{"compound": "MgV5Ru6", "system": "slab cut parallel to the (001) plane, t_film ≈ 13 Å, surface ∥ parent {110}_cubic, outermost Ru → Os", "method": "AM05", "average DOS within approximately ±0.2 eV of the Fermi level [states/eV per atom]": 0.782}
{"compound": "WRuNi2", "space_group": "I4/mmm, No. 139", "method": "MACE-MPA-0 (machine-learned potential)", "G_VRH [GPa]": 106.0, "modulus of elasticity (Hill average) [GPa]": 282.8, "elastic tensor component C11 [GPa]": 361.1, "elastic tensor component C12 [GPa]": 257.8, "elastic tensor component C13 [GPa]": 222.2, "elastic tensor component C33 [GPa]": 419.3}
{"compound": "Ta3Mn", "space_group": "P4/mmm, No. 123", "system": "substitutional hafnium on the tantalum site (13-fold site), 1/24 substitution", "method": "optB88-vdW", "average DOS within approximately ±0.4 eV of the Fermi level [states/eV per atom]": 0.748}
{"compound": "NpOI", "space_group": "P4/nmm, No. 129", "system": "substitutional tellurium on the iodine site, 1/8 substitution", "method": "rVV10", "total spin moment ms of the cell [Bohr magnetons]": 31, "maximum site-projected spin moment [Bohr magnetons]": 3.300}
{"compound": "BaAgZn2", "space_group": "R-3m, No. 166", "system": "(11-20) surface plane, 6.7 Å slab", "method": "r2SCAN+SOC", "vacuum work function [eV]": 2.98}
{"compound": "NiAs-type magnesium selenide", "system": "neutral vacancy on the magnesium sublattice, 36-atom supercell, Se-rich conditions", "method": "HSE06", "remark": "doubtful: it includes the strain energy of another functional's geometry", "ΔEf [eV]": 2.41}
{"compound": "CaScS2", "space_group": "R-3m, No. 166", "method": "AM05", "average DOS within approximately ±0.4 eV of the Fermi level [states/eV per atom]": 0.421}
{"compound": "Ru2Rh3CoAl6", "space_group": "I4/mmm", "system": "neutral Ru-on-Al antisite (next to 4 Rh and 4 Ru), 24-atom cell, from the pure elements", "method": "PBEsol", "remark": "doubtful", "ΔEf [eV]": 3.06}
{"compound": "Cu2Sb-type MnAlGe", "space_group": "P4/nmm", "system": "Cr substituting for Mn, 1 in 8", "method": "PET-OMat-S (machine-learned potential)", "substitution energy E_sub [eV]": 0.34}
{"compound": "BaSrIn", "space_group": "F-43m, No. 216", "system": "(110) surface plane, 11.5 Å slab", "method": "r²SCAN", "calculated band gap Eg [eV]": 0.00}
{"compound": "Ta2NbC3", "space_group": "P-3m1, No. 164", "system": "(10-10) surface plane, 8.2 Å slab", "method": "MS1", "vacuum work function [eV]": 4.12}
{"compound": "Li3VF6", "space_group": "C2/c", "system": "neutral V-on-Li antisite (site 5 of 5), 60-atom cell, from the pure elements", "method": "WC", "remark": "doubtful: it includes the strain energy of another functional's geometry", "ΔEf [eV]": 2.92}